DFT results

BCl (space group P42/nmc) / PET-OMat-S+D3(BJ) (machine-learned potential) / lowest Γ-point phonon frequency excluding acoustic modes (imaginary reported as negative) 25.87 1/cm